Cs5GeSbAs2 (Pnma, orthorhombic) by Boltzmann equation in r2SCAN -> r2SCAN coherence fraction κ_C/(κ_P + κ_C) at room temperature 52 %, κ_L,max/κ_L,min at room temperature (r2SCAN, BTE) 1.72, lattice thermal conductivity along the least conductive direction at room temperature (BTE, r2SCAN) 0.16 W/m·K, mean phonon Γ/ω (r2SCAN, 300 K) 7.0 %, r2SCAN BTE lattice thermal conductivity at room temperature, averaged over x, y and z 0.22 W/m·K